Simulation summary

vdW-DF2 gives BBr3 on the bare copper (111) surface (1.14 intact molecules per nm²) (remark: at best metastable, as a reacted form is lower in r2SCAN+rVV10) a min. d(B–Cu), adsorbate B to surface Cu of 2.11 Å.